* NbSn2O6 in P-3m1, no. 164: PBE (remark: without LO-TO splitting) ω_max(Γ) 572 cm⁻¹